HSE06 predicts that N on Si's site in diamond cubic Si [Fd-3m] (charge 0, spin 1/2, about C3v symmetry, nucleus: Si with 4 Si at 2.35 Å, 3.73 Å from the atom with the most spin, mean of 3 alike) (remark: the isotropic part lacks core polarization) has a smallest-magnitude principal value of the ²⁹Si hyperfine tensor of -28.2 MHz, a middle principal silicon-29 HFC value by magnitude of -29.6 MHz and a ²⁹Si A-tensor eigenvalue of greatest magnitude of -40.6 MHz.

HSE06 predicts that V$_{Si}$ in 4H-SiC (4H polytype, charge -3, spin 1/2, on the quasi-cubic site of Si, about Cs symmetry, nucleus: Si with 4 C at 1.83 to 1.91 Å, 1.83 Å from the atom with the most spin, mean of 2 alike) (remark: the isotropic part lacks core polarization) has a smallest-magnitude principal value of the ²⁹Si hyperfine tensor of 31.6 MHz, a middle principal silicon-29 HFC value by magnitude of 31.9 MHz and a ²⁹Si A-tensor eigenvalue of greatest magnitude of 33.9 MHz.